Relaxed structures from a DFT study of these cases:
- tetrakis(dimethylamido)hafnium adsorbed on a full inhibitor layer of (dimethylamino)trimethylsilane (bound by SiMe3(NMe2) + H* → SiC3H9* + C2H7N; 2.3 per nm²) on hydroxylated rutile SnO2(110), with 4.7 terminal OH and 4.7 bridging OH per nm²
- the reaction O-[C3H9Si]* + Hf(NMe2)4 → O-Hf(NMe2)3* + [C3H9Si]NMe2 (Hf(NMe2)4 = tetrakis(dimethylamido)hafnium) at a full inhibitor layer of (dimethylamino)trimethylsilane (bound by SiMe3(NMe2) + H* → SiC3H9* + C2H7N; 2.3 per nm²) on hydroxylated rutile SnO2(110), with 4.7 terminal OH and 4.7 bridging OH per nm²
- the reaction O-H* + Hf(NMe2)4 → O-Hf(NMe2)3* + HNMe2 (Hf(NMe2)4 = tetrakis(dimethylamido)hafnium) at a full inhibitor layer of (dimethylamino)trimethylsilane (bound by SiMe3(NMe2) + H* → SiC3H9* + C2H7N; 2.3 per nm²) on hydroxylated rutile SnO2(110), with 4.7 terminal OH and 4.7 bridging OH per nm²
- tetrakis(dimethylamido)hafnium adsorbed on a full inhibitor layer of (dimethylamino)trimethylsilane (bound by SiMe3(NMe2) + H* → SiC3H9* + C2H7N; 2.3 per nm²), less one molecule per cell, on hydroxylated rutile SnO2(110), with 4.7 terminal OH and 4.7 bridging OH per nm²
- the reaction O-H* + Hf(NMe2)4 → O-Hf(NMe2)3* + HNMe2 (Hf(NMe2)4 = tetrakis(dimethylamido)hafnium) at a full inhibitor layer of (dimethylamino)trimethylsilane (bound by SiMe3(NMe2) + H* → SiC3H9* + C2H7N; 2.3 per nm²), less one molecule per cell, on hydroxylated rutile SnO2(110), with 4.7 terminal OH and 4.7 bridging OH per nm²
- the reaction O-[C3H9Si]* + Hf(NMe2)4 → O-Hf(NMe2)3* + [C3H9Si]NMe2 (Hf(NMe2)4 = tetrakis(dimethylamido)hafnium) at a full inhibitor layer of (dimethylamino)trimethylsilane (bound by SiMe3(NMe2) + H* → SiC3H9* + C2H7N; 2.3 per nm²), less one molecule per cell, on hydroxylated rutile SnO2(110), with 4.7 terminal OH and 4.7 bridging OH per nm²

They can include metastable forms and reference structures, such as a clean host or a free molecule. Learned potentials proposed many of the starting structures, and made any amorphous part.

A slab (C14H64HfN4O108Si2Sn48), relaxed in r2SCAN+rVV10 with the first 90 atoms held:
241
Lattice="11.7086 0 0 4.0184 10.9974 0 0 0 35" pbc="T T F"
H 0.828 0.143 6.003
H 3.453 1.976 6.006
H 6.062 3.806 6
H 8.692 5.643 6.003
H 11.317 7.475 6.007
H 13.927 9.304 6.001
O 2.922 1.295 6.444
O 5.537 3.125 6.444
O 8.164 4.962 6.444
O 10.786 6.794 6.445
O 13.402 8.622 6.445
O 4.319 10.459 6.444
H 6.565 1.755 6.693
H 9.187 3.588 6.692
H 11.807 5.422 6.694
H 2.718 7.256 6.695
H 5.341 9.089 6.694
H 7.963 10.921 6.693
O 7.095 1.01 7.107
O 9.716 2.843 7.107
O 12.337 4.676 7.109
O 3.249 6.51 7.108
O 5.871 8.343 7.108
O 8.492 10.176 7.108
O 9.669 0.12 8.24
O 12.29 1.953 8.241
O 3.202 3.786 8.242
O 5.824 5.619 8.24
O 8.445 7.452 8.241
O 11.066 9.284 8.242
Sn 2.659 1.777 8.392
Sn 5.279 3.61 8.392
Sn 7.901 5.443 8.391
Sn 10.522 7.275 8.392
Sn 13.143 9.109 8.392
Sn 4.056 10.942 8.392
Sn 8.5 1.793 8.464
Sn 11.122 3.626 8.466
Sn 2.034 5.459 8.466
Sn 4.655 7.292 8.465
Sn 7.277 9.125 8.466
Sn 9.898 10.958 8.466
O 4.719 1.633 8.638
O 7.339 3.466 8.635
O 9.961 5.299 8.638
O 12.582 7.132 8.639
O 3.494 8.965 8.635
O 6.116 10.798 8.637
O 7.262 0.776 9.745
O 9.883 2.609 9.745
O 12.504 4.442 9.746
O 3.417 6.274 9.745
O 6.038 8.107 9.745
O 8.659 9.94 9.746
O 11.658 0.071 10.449
O 2.571 1.904 10.45
O 5.192 3.738 10.449
O 7.813 5.571 10.449
O 10.434 7.403 10.45
O 13.055 9.236 10.45
Sn 1.314 0.911 11.747
O 5.114 1.058 11.712
Sn 3.936 2.744 11.747
O 7.735 2.891 11.712
Sn 6.556 4.577 11.747
O 10.356 4.724 11.713
Sn 9.178 6.41 11.747
O 12.977 6.557 11.713
Sn 11.799 8.243 11.747
O 3.89 8.39 11.713
Sn 14.42 10.076 11.748
O 6.511 10.223 11.714
Sn 7.173 0.905 11.802
Sn 9.794 2.737 11.802
Sn 12.415 4.57 11.802
Sn 3.328 6.403 11.802
Sn 5.949 8.236 11.802
Sn 8.57 10.069 11.802
O 9.226 0.759 11.857
O 11.847 2.592 11.857
O 2.76 4.425 11.857
O 5.381 6.258 11.858
O 8.002 8.091 11.858
O 10.623 9.924 11.857
O 2.657 1.782 13.054
O 5.278 3.615 13.054
O 7.899 5.448 13.054
O 10.52 7.281 13.055
O 13.141 9.114 13.055
O 4.054 10.947 13.054
O 7.125 0.98 13.866
O 9.742 2.812 13.867
O 12.363 4.629 13.859
O 3.283 6.467 13.854
O 5.906 8.301 13.856
O 8.52 10.146 13.858
Sn 11.691 0.013 15.103
O 9.645 0.173 15.069
Sn 2.603 1.847 15.09
O 12.256 1.994 15.08
Sn 5.232 3.681 15.086
O 3.172 3.828 15.074
Sn 7.859 5.517 15.097
Sn 13.704 5.507 15.138
O 5.802 5.665 15.083
Sn 4.621 7.343 15.147
Sn 10.477 7.353 15.106
O 8.424 7.496 15.083
Sn 7.245 9.178 15.147
Sn 13.092 9.184 15.087
O 11.032 9.329 15.067
Sn 5.844 0.013 15.167
O 4.66 1.696 15.218
Sn 8.472 1.851 15.174
O 7.292 3.535 15.223
Sn 11.085 3.677 15.162
O 9.917 5.368 15.229
O 12.53 7.19 15.204
O 3.448 9.026 15.199
O 6.058 10.859 15.225
O 7.21 0.86 16.482
O 9.836 2.725 16.511
O 12.445 4.533 16.485
O 3.341 6.355 16.462
O 5.984 8.19 16.467
O 8.59 10.007 16.479
O 5.15 3.802 17.15
O 13.016 9.288 17.124
O 11.588 0.123 17.199
O 2.486 1.976 17.165
O 7.813 5.631 17.185
O 10.425 7.46 17.209
O 5.042 1.102 18.258
O 7.705 2.965 18.334
O 3.836 8.428 18.34
Sn 1.262 0.945 18.439
Sn 3.912 2.771 18.392
Sn 6.533 4.618 18.42
O 6.454 10.264 18.383
Sn 7.129 0.972 18.524
Sn 12.412 4.626 18.519
O 10.377 4.816 18.494
Sn 3.284 6.46 18.49
Sn 9.158 6.479 18.465
O 12.94 6.593 18.451
Sn 5.891 8.278 18.498
Sn 11.796 8.339 18.469
Sn 8.511 10.136 18.531
Sn 14.339 10.103 18.477
Sn 9.751 2.812 18.571
O 5.355 6.27 18.631
O 9.203 0.834 18.703
O 2.746 4.444 18.708
O 10.554 9.971 18.687
O 11.84 2.653 18.796
O 7.965 8.132 18.754
O 13.116 9.146 19.74
O 2.685 1.722 19.782
O 5.312 3.564 19.782
O 7.909 5.436 19.832
O 4.076 10.903 19.846
O 10.534 7.303 19.868
H 3.222 0.987 20.183
H 5.845 2.791 20.166
H 8.426 4.685 20.232
H 4.575 10.147 20.239
H 11.053 6.603 20.306
O 6.695 1.406 20.457
O 9.434 3.264 20.523
O 5.41 8.492 20.489
O 8.289 10.639 20.537
O 3.257 6.613 20.583
H 5.996 0.78 20.708
H 4.011 7.223 20.749
O 12.481 5.186 20.847
H 3.111 3.635 21.137
H 6.19 8.447 21.052
H 11.862 4.55 21.235
H 13.428 8.434 21.162
H 5.174 5.49 21.569
H 7.818 7.615 21.561
H 11.47 1.371 21.771
H 11.76 9.535 21.753
H 9.454 8.056 21.897
H 1.766 0.092 22.018
Si 9.649 2.941 22.106
H 12.226 2.904 22.124
C 3.334 3.286 22.144
Si 8.102 10.093 22.072
H 8.483 0.766 22.237
H 4.425 3.185 22.239
C 8.427 8.257 22.203
N 13.433 8.34 22.213
H 3.741 8.951 22.209
H 14.284 10.282 22.157
H 2.893 2.286 22.254
Hf 13.838 6.044 22.336
C 11.379 2.268 22.392
H 8.274 4.893 22.599
C 5.33 5.829 22.592
H 6.142 6.566 22.601
C 12.097 8.877 22.558
C 14.491 9.3 22.589
H 9.958 5.381 22.716
H 11.386 8.06 22.68
C 6.376 10.501 22.724
C 8.501 1.674 22.839
H 7.475 2.044 22.876
C 9.26 4.572 22.95
H 10.333 10.901 22.896
H 5.794 9.606 22.958
N 2.785 4.181 23.124
H 5.684 4.974 23.192
N 4.131 6.392 23.169
H 8.303 7.917 23.237
C 9.292 10.982 23.206
H 5.035 1.05 23.26
H 11.516 1.967 23.435
H 12.133 9.444 23.486
H 2.433 0.088 23.646
H 14.554 9.401 23.674
H 8.821 1.423 23.856
H 11.994 4.268 23.992
H 9.206 4.474 24.036
N 12.768 6.238 24.109
H 9.208 10.578 24.221
C 3.129 3.78 24.459
C 4.392 6.849 24.51
H 5.148 7.647 24.492
H 4.215 3.622 24.552
H 2.649 2.822 24.707
C 12.022 5.12 24.669
H 13.288 8.176 24.766
H 10.988 5.417 24.88
H 3.492 7.231 24.986
H 4.805 6.043 25.135
C 12.69 7.32 25.066
H 2.818 4.528 25.184
H 11.656 7.667 25.215
H 12.453 4.78 25.624
H 13.054 6.989 26.053

A slab (C12H57HfN3O108Si2Sn48), relaxed in r2SCAN+rVV10 with the first 90 atoms held:
231
Lattice="11.7086 0 0 4.0184 10.9974 0 0 0 35" pbc="T T F"
H 0.828 0.143 6.003
H 3.453 1.976 6.006
H 6.062 3.806 6
H 8.692 5.643 6.003
H 11.317 7.475 6.007
H 13.927 9.304 6.001
O 2.922 1.295 6.444
O 5.537 3.125 6.444
O 8.164 4.962 6.444
O 10.786 6.794 6.445
O 13.402 8.622 6.445
O 4.319 10.459 6.444
H 6.565 1.755 6.693
H 9.187 3.588 6.692
H 11.807 5.422 6.694
H 2.718 7.256 6.695
H 5.341 9.089 6.694
H 7.963 10.921 6.693
O 7.095 1.01 7.107
O 9.716 2.843 7.107
O 12.337 4.676 7.109
O 3.249 6.51 7.108
O 5.871 8.343 7.108
O 8.492 10.176 7.108
O 9.669 0.12 8.24
O 12.29 1.953 8.241
O 3.202 3.786 8.242
O 5.824 5.619 8.24
O 8.445 7.452 8.241
O 11.066 9.284 8.242
Sn 2.659 1.777 8.392
Sn 5.279 3.61 8.392
Sn 7.901 5.443 8.391
Sn 10.522 7.275 8.392
Sn 13.143 9.109 8.392
Sn 4.056 10.942 8.392
Sn 8.5 1.793 8.464
Sn 11.122 3.626 8.466
Sn 2.034 5.459 8.466
Sn 4.655 7.292 8.465
Sn 7.277 9.125 8.466
Sn 9.898 10.958 8.466
O 4.719 1.633 8.638
O 7.339 3.466 8.635
O 9.961 5.299 8.638
O 12.582 7.132 8.639
O 3.494 8.965 8.635
O 6.116 10.798 8.637
O 7.262 0.776 9.745
O 9.883 2.609 9.745
O 12.504 4.442 9.746
O 3.417 6.274 9.745
O 6.038 8.107 9.745
O 8.659 9.94 9.746
O 11.658 0.071 10.449
O 2.571 1.904 10.45
O 5.192 3.738 10.449
O 7.813 5.571 10.449
O 10.434 7.403 10.45
O 13.055 9.236 10.45
Sn 1.314 0.911 11.747
O 5.114 1.058 11.712
Sn 3.936 2.744 11.747
O 7.735 2.891 11.712
Sn 6.556 4.577 11.747
O 10.356 4.724 11.713
Sn 9.178 6.41 11.747
O 12.977 6.557 11.713
Sn 11.799 8.243 11.747
O 3.89 8.39 11.713
Sn 14.42 10.076 11.748
O 6.511 10.223 11.714
Sn 7.173 0.905 11.802
Sn 9.794 2.737 11.802
Sn 12.415 4.57 11.802
Sn 3.328 6.403 11.802
Sn 5.949 8.236 11.802
Sn 8.57 10.069 11.802
O 9.226 0.759 11.857
O 11.847 2.592 11.857
O 2.76 4.425 11.857
O 5.381 6.258 11.858
O 8.002 8.091 11.858
O 10.623 9.924 11.857
O 2.657 1.782 13.054
O 5.278 3.615 13.054
O 7.899 5.448 13.054
O 10.52 7.281 13.055
O 13.141 9.114 13.055
O 4.054 10.947 13.054
O 12.362 4.627 13.85
O 3.281 6.464 13.84
O 5.91 8.303 13.842
O 8.52 10.148 13.848
O 7.122 0.98 13.856
O 9.743 2.815 13.856
O 9.644 0.173 15.04
O 11.03 9.33 15.039
Sn 11.688 0.014 15.111
Sn 2.602 1.847 15.096
O 12.257 1.993 15.062
Sn 5.231 3.682 15.091
O 3.172 3.826 15.053
Sn 7.858 5.518 15.1
Sn 13.701 5.504 15.138
O 5.802 5.664 15.055
Sn 4.622 7.344 15.134
Sn 10.479 7.355 15.115
O 8.426 7.497 15.062
Sn 7.249 9.18 15.142
Sn 13.091 9.185 15.092
Sn 5.844 0.013 15.166
O 4.661 1.696 15.193
Sn 8.471 1.849 15.167
O 7.292 3.535 15.195
Sn 11.085 3.677 15.165
O 9.917 5.369 15.207
O 12.53 7.189 15.176
O 3.449 9.026 15.169
O 6.057 10.859 15.202
O 3.354 6.35 16.423
O 5.991 8.187 16.434
O 7.207 0.861 16.463
O 9.83 2.713 16.482
O 12.447 4.527 16.468
O 8.592 10.01 16.461
O 5.157 3.79 17.138
O 13.006 9.3 17.109
O 11.583 0.121 17.185
O 2.495 1.965 17.154
O 7.804 5.632 17.164
O 10.428 7.474 17.196
O 5.038 1.107 18.239
O 7.697 2.962 18.293
O 3.848 8.432 18.257
O 6.453 10.267 18.336
Sn 1.258 0.945 18.431
Sn 3.908 2.779 18.401
Sn 6.531 4.616 18.421
O 10.354 4.803 18.391
Sn 9.163 6.471 18.444
O 12.953 6.605 18.355
Sn 7.125 0.972 18.518
Sn 12.399 4.642 18.529
Sn 3.288 6.468 18.455
Sn 5.893 8.282 18.47
Sn 11.81 8.337 18.49
Sn 8.509 10.138 18.53
Sn 14.336 10.09 18.487
Sn 9.745 2.812 18.553
O 2.755 4.455 18.632
O 5.363 6.273 18.566
O 9.196 0.833 18.663
O 11.831 2.647 18.731
O 7.964 8.129 18.705
O 10.553 9.975 18.661
O 13.14 9.119 19.743
O 2.672 1.743 19.777
O 5.299 3.574 19.776
O 7.917 5.431 19.802
O 10.521 7.293 19.835
O 4.076 10.907 19.816
H 3.201 1.01 20.194
H 5.83 2.805 20.172
H 8.431 4.682 20.219
H 11.014 6.62 20.345
H 4.564 10.168 20.251
O 6.709 1.436 20.436
O 5.386 8.49 20.433
O 9.418 3.267 20.483
O 3.299 6.677 20.506
O 8.255 10.622 20.501
O 12.43 5.141 20.584
H 6.057 0.789 20.747
H 4.015 7.337 20.681
H 6.121 8.356 21.04
H 12.045 4.426 21.112
H 2.991 3.681 21.302
H 12.231 2.558 21.511
H 7.755 7.605 21.576
H 9.405 7.997 21.943
H 12.852 9.117 21.856
H 11.427 1.124 22.088
Si 9.765 2.919 22.051
Si 8.074 10.086 22.052
H 8.598 0.761 22.249
C 11.487 2.206 22.229
Hf 13.789 6.312 22.177
C 8.377 8.246 22.209
H 11.152 9.048 22.286
H 2.058 0.527 22.382
C 3.045 3.503 22.378
H 4.991 5.913 22.447
H 5.566 9.846 22.397
H 10.284 5.317 22.546
H 2.636 2.501 22.562
H 4.111 3.483 22.662
C 12.162 8.827 22.651
C 6.368 10.52 22.698
C 8.612 1.686 22.829
H 8.583 4.951 22.817
H 10.302 10.987 22.807
H 7.588 2.054 22.885
C 9.598 4.559 22.936
N 12.315 7.424 22.995
C 5.246 0.033 23.138
N 2.318 4.52 23.104
H 5.66 7.409 23.118
H 4.958 1.089 23.181
H 11.88 2.394 23.232
H 8.213 7.936 23.245
C 4.889 6.637 23.262
N 3.559 7.213 23.301
H 12.338 9.469 23.527
H 8.956 1.452 23.842
H 6.397 10.528 23.792
H 9.789 4.46 24.008
H 10.511 7.27 24.092
H 5.136 6.119 24.202
C 11.588 7.09 24.204
H 4.184 9.018 24.207
H 9.231 10.643 24.161
C 3.465 8.198 24.352
H 14.175 8.629 24.392
C 2.409 4.327 24.533
H 11.714 6.036 24.461
H 1.884 3.413 24.848
H 3.456 4.228 24.859
H 1.974 5.17 25.074
H 11.938 7.697 25.053
H 3.686 7.757 25.338

A slab (C14H64HfN4O108Si2Sn48), relaxed in r2SCAN+rVV10 with the first 90 atoms held:
241
Lattice="11.7086 0 0 4.0184 10.9974 0 0 0 35" pbc="T T F"
H 0.828 0.143 6.003
H 3.453 1.976 6.006
H 6.062 3.806 6
H 8.692 5.643 6.003
H 11.317 7.475 6.007
H 13.927 9.304 6.001
O 2.922 1.295 6.444
O 5.537 3.125 6.444
O 8.164 4.962 6.444
O 10.786 6.794 6.445
O 13.402 8.622 6.445
O 4.319 10.459 6.444
H 6.565 1.755 6.693
H 9.187 3.588 6.692
H 11.807 5.422 6.694
H 2.718 7.256 6.695
H 5.341 9.089 6.694
H 7.963 10.921 6.693
O 7.095 1.01 7.107
O 9.716 2.843 7.107
O 12.337 4.676 7.109
O 3.249 6.51 7.108
O 5.871 8.343 7.108
O 8.492 10.176 7.108
O 9.669 0.12 8.24
O 12.29 1.953 8.241
O 3.202 3.786 8.242
O 5.824 5.619 8.24
O 8.445 7.452 8.241
O 11.066 9.284 8.242
Sn 2.659 1.777 8.392
Sn 5.279 3.61 8.392
Sn 7.901 5.443 8.391
Sn 10.522 7.275 8.392
Sn 13.143 9.109 8.392
Sn 4.056 10.942 8.392
Sn 8.5 1.793 8.464
Sn 11.122 3.626 8.466
Sn 2.034 5.459 8.466
Sn 4.655 7.292 8.465
Sn 7.277 9.125 8.466
Sn 9.898 10.958 8.466
O 4.719 1.633 8.638
O 7.339 3.466 8.635
O 9.961 5.299 8.638
O 12.582 7.132 8.639
O 3.494 8.965 8.635
O 6.116 10.798 8.637
O 7.262 0.776 9.745
O 9.883 2.609 9.745
O 12.504 4.442 9.746
O 3.417 6.274 9.745
O 6.038 8.107 9.745
O 8.659 9.94 9.746
O 11.658 0.071 10.449
O 2.571 1.904 10.45
O 5.192 3.738 10.449
O 7.813 5.571 10.449
O 10.434 7.403 10.45
O 13.055 9.236 10.45
Sn 1.314 0.911 11.747
O 5.114 1.058 11.712
Sn 3.936 2.744 11.747
O 7.735 2.891 11.712
Sn 6.556 4.577 11.747
O 10.356 4.724 11.713
Sn 9.178 6.41 11.747
O 12.977 6.557 11.713
Sn 11.799 8.243 11.747
O 3.89 8.39 11.713
Sn 14.42 10.076 11.748
O 6.511 10.223 11.714
Sn 7.173 0.905 11.802
Sn 9.794 2.737 11.802
Sn 12.415 4.57 11.802
Sn 3.328 6.403 11.802
Sn 5.949 8.236 11.802
Sn 8.57 10.069 11.802
O 9.226 0.759 11.857
O 11.847 2.592 11.857
O 2.76 4.425 11.857
O 5.381 6.258 11.858
O 8.002 8.091 11.858
O 10.623 9.924 11.857
O 2.657 1.782 13.054
O 5.278 3.615 13.054
O 7.899 5.448 13.054
O 10.52 7.281 13.055
O 13.141 9.114 13.055
O 4.054 10.947 13.054
O 9.733 2.811 13.848
O 12.354 4.645 13.844
O 3.275 6.484 13.836
O 5.918 8.31 13.85
O 7.119 0.96 13.862
O 8.531 10.135 13.861
O 12.254 2.001 15.024
O 3.176 3.836 15.024
O 5.792 5.66 15.05
Sn 11.701 0.024 15.106
O 9.646 0.169 15.058
Sn 2.606 1.851 15.091
Sn 5.223 3.68 15.103
Sn 7.846 5.516 15.092
Sn 13.708 5.511 15.134
Sn 4.627 7.352 15.131
Sn 10.472 7.352 15.094
O 8.42 7.494 15.057
Sn 13.093 9.189 15.096
O 11.04 9.331 15.058
Sn 5.833 0.006 15.2
O 4.669 1.698 15.183
Sn 8.459 1.843 15.156
O 7.282 3.53 15.198
Sn 11.077 3.673 15.155
O 9.907 5.365 15.19
O 12.533 7.201 15.188
O 3.444 9.035 15.189
Sn 7.261 9.19 15.183
O 6.063 10.859 15.179
O 12.454 4.517 16.436
O 3.369 6.353 16.421
O 5.984 8.185 16.444
O 7.208 0.864 16.481
O 9.813 2.69 16.462
O 8.596 10.028 16.522
O 2.518 1.972 17.109
O 7.753 5.625 17.145
O 10.389 7.481 17.145
O 11.647 0.161 17.17
O 5.138 3.762 17.168
O 13 9.341 17.153
O 10.308 4.796 18.245
O 12.925 6.635 18.248
O 3.83 8.455 18.222
O 5.066 1.093 18.358
O 7.696 2.95 18.351
Sn 6.507 4.615 18.419
Sn 9.143 6.459 18.396
Sn 11.769 8.302 18.417
Sn 14.404 10.145 18.415
O 6.474 10.269 18.359
Sn 1.322 0.989 18.475
Sn 7.129 0.96 18.534
Sn 3.865 2.766 18.457
Sn 9.745 2.823 18.533
Sn 12.379 4.638 18.479
Sn 3.273 6.485 18.463
Sn 5.897 8.3 18.48
O 2.741 4.505 18.627
O 5.346 6.289 18.641
O 9.216 0.816 18.697
O 11.791 2.647 18.67
O 7.964 8.106 18.664
O 10.6 9.95 18.709
Sn 8.499 10.142 18.686
O 2.639 1.829 19.722
O 5.309 3.586 19.811
O 7.925 5.406 19.765
O 10.563 7.223 19.777
O 13.19 9.081 19.782
O 4.095 10.886 19.802
H 5.832 2.835 20.199
H 8.472 4.671 20.167
H 11.118 6.471 20.151
H 13.724 8.33 20.174
H 4.615 10.108 20.165
O 12.144 5.148 20.432
O 3.033 6.968 20.439
O 5.47 8.643 20.435
O 6.867 1.358 20.501
O 9.566 3.406 20.491
H 4.755 8.025 20.668
O 8.347 10.219 20.703
H 11.535 4.508 20.825
H 6.352 0.632 20.888
H 2.489 6.288 20.861
H 7.274 7.665 21.108
H 3.269 1.404 21.218
H 8.981 7.503 21.55
H 10.528 8.899 21.514
H 9.268 0.544 21.724
H 10.96 0.972 21.735
H 11.831 10.066 21.674
H 1.828 2.877 21.853
H 5.309 6.272 21.921
C 7.956 7.347 21.887
Si 9.561 2.957 22.072
H 7.814 6.284 22.079
C 10.009 1.162 22.233
H 4.228 3.343 22.189
C 11.087 9.494 22.236
N 3.291 1.432 22.262
H 5.333 1.972 22.343
H 7.096 2.914 22.282
H 1.178 1.344 22.447
H 5.458 10.116 22.449
C 1.989 2.06 22.561
C 4.365 2.363 22.659
H 7.76 4.485 22.733
H 4.054 9.123 22.651
Hf 8.22 10.341 22.673
C 7.906 3.406 22.814
H 11.824 3.886 22.802
H 10.537 5.081 22.929
H 11.637 8.806 22.899
C 10.771 4.018 23.048
C 5.277 6.362 23.008
N 10.205 10.361 23.004
N 7.709 8.129 23.129
C 4.964 9.448 23.161
H 7.662 0.818 23.309
H 10.087 0.833 23.273
H 4.226 6.296 23.309
H 5.792 5.497 23.435
H 1.982 2.454 23.575
H 4.369 2.472 23.745
Si 5.97 7.957 23.682
H 9.666 7.711 23.822
C 6.951 0.221 23.886
H 7.846 3.145 23.874
H 4.672 10.03 24.035
H 10.654 3.779 24.111
C 8.635 7.578 24.155
H 8.456 6.503 24.282
H 6.301 0.901 24.436
H 1.826 0.685 24.582
H 11.548 10.632 24.616
N 7.747 10.778 24.722
H 8.5 8.077 25.108
C 2.619 0.507 25.302
C 5.917 7.839 25.542
H 9.524 9.911 25.48
H 2.93 1.483 25.713
H 4.866 7.791 25.84
C 8.642 10.45 25.819
H 6.406 6.942 25.927
H 6.356 8.712 26.026
H 6.189 10.952 26.145
H 4.971 0.36 26.341
H 8.141 9.835 26.587
